DFT results

When Ag substituting for Zn (site 2 of 2) in SrCaZn4P4 (P-1) (1 in 12) is calculated with r²SCAN, the cell parameter a is 4.059 Å, the lattice parameter b is 7.017 Å, the unit-cell parameter c is 8.090 Å, the average nearest-neighbor distance at the 4-coordinate dopant site is 2.542 Å and the change in cell volume per atom is 0.629 %. When a Pt dopant on a Co site in B2 CoSi (dopant: Pt, 12.5%) is calculated with PBEsol, the cell parameter a is 2.798 Å, the average nearest-neighbor distance at the 8-coordinate dopant site is 2.510 Å and the change in cell volume per atom is 4.971 %.